First-principles data

* YFe2B2 (#139), neutral missing yttrium atom, in the yttrium-rich limit: r²SCAN ΔEf 4.43 eV